| crystal | case | method | remark | result |
|---|---|---|---|---|
| thermal ALD of Mo5Si3 on Si-terminated Mo5Si3(110) from MoF6, then Si2Cl6, then H2 | doses: 10 Pa for 2 s then 100 Pa for 10 s then 100 Pa for 10 s, with 5 s purges | a mean-field microkinetic model on optB88-vdW//rev-vdW-DF2 (worse than guessing on published processes) | this model missed its lab check; saturation is unsure, as dense layers rebuild the surface; no growth of Mo5Si3; that may be false, as this functional puts deposition too far uphill | net Mo growth per cycle (400 °C) 0.019 atoms/nm²; net Si growth per cycle (400 °C) 0.00 atoms/nm² |
| thermal atomic layer deposition of MoSi2 on the Si-terminated (10-11) surface of hexagonal MoSi2 using MoO2Br2 followed by SiH4 | doses: 10 Pa for 2 s then 100 Pa for 10 s, with 5 s purges | a mean-field microkinetic model on optB88-vdW//rev-vdW-DF2 (worse than guessing on published processes) | this model missed its lab check; some by-products' volatility is assumed; saturation is unsure, as dense layers rebuild the surface; no growth of MoSi2, with solid SiO2 favoured; that may be false, as this functional puts deposition too far uphill; not yet steady | net Mo growth per cycle (100 °C) 0.00 atoms/nm²; net Si growth per cycle (100 °C) 0.021 atoms/nm² |